DFT results

scandium iron silicide (Sc2Fe3Si5) (Ibam) by r²SCAN -> closest Fe–Si contact distance 2.21 angstrom, closest Sc–Si contact distance 2.75 angstrom